compound, space group, system, method, mean radial shift ⟨Δr⟩ of the defect's first neighbours (negative if inward) [Å], max. displacement of host atoms [Å]
Mg3CdO4, Pm-3m, "neutral Mg-on-Cd antisite, 32-atom cell", PBEsol, -0.116, 0.116
β-dimagnesium diphosphate, "C2/m, monoclinic", "neutral vacancy on the Mg sublattice (V_{Mg}), 33-atom cell", PBEsol, 0.383, 0.764
B2 NiMn, Pm-3m, "neutral Ni-on-Mn antisite, 32-atom cell", PBE, 0.023, 0.056
InGa5Al2N8, "I-4m2, tetragonal", "neutral vacancy on the Ga sublattice (V_{Ga}) (site 1 of 2), 32-atom cell", PBEsol, 0.215, 0.275
ordered Hf0.5Zr0.5C, "R-3m, rhombohedral", "neutral vacancy on the Hf sublattice (V_{Hf}), 28-atom cell", PBEsol, 0.117, 0.119
Al5P3Sb2, I-4m2, "neutral Al vacancy (site 1 of 3), 30-atom cell", PBEsol, -0.301, 0.536
AgNO3, R3c, "neutral N vacancy, 40-atom cell", PBE, -0.355, 1.320
VTaC2, "P4/mmm, tetragonal", "neutral antisite vanadium on the Ta sublattice, 32-atom cell", PBEsol, -0.043, 0.072
trimagnesium diphosphide (Mg3P2), "P-3m1, trigonal", "neutral vacancy on the Mg sublattice (V_{Mg}) (6-fold site), 30-atom cell", r2SCAN, 0.130, 0.222
YSc2InN4, R3m, "neutral Y vacancy, 32-atom cell", PBEsol, 0.131, 0.153
WTiSe2Te2, "P-6m2, hexagonal", "neutral antisite W on the Ti sublattice (W_{Ti}), 24-atom cell", rev-vdW-DF2, -0.016, 0.083
InGa2PSb2, "P3m1, trigonal", "neutral vacancy on the Ga sublattice (V_{Ga}) (next to 3 P and 1 Sb), 24-atom cell", PBE, -0.527, 2.205
Na3Cl2I, P-3m1, "neutral Na vacancy (next to 6 Cl), 24-atom cell", PBE, 0.118, 0.287
GaAlNP, "P3m1, trigonal", "neutral antisite N on the Ga sublattice (N_{Ga}), 36-atom cell", PBE, 0.313, 0.525
In2SbBi, "P4mm, tetragonal", "neutral antisite In on the Sb sublattice (In_{Sb}), 32-atom cell", PBE+D3(BJ), -0.095, 0.096
RuIn2, "Fddd, orthorhombic", "neutral vacancy on the Ru sublattice (V_{Ru}), 24-atom cell", PBEsol, -0.012, 0.068